With MACE-MPA-0 (machine-learned potential), we obtain for Mg3Cd5 (P3m1) (-1.5% uniaxial strain along [1-100]) an energy difference ΔE with respect to the unstrained lattice of 0.347 meV/atom and a uniaxial stress (+ tensile, − compressive) of -0.332 GPa. With GGA-PBEsol, we obtain for NbSe4V (P2_1/c, No. 14) (FM state) a net spin moment of 0.26 μB per atom.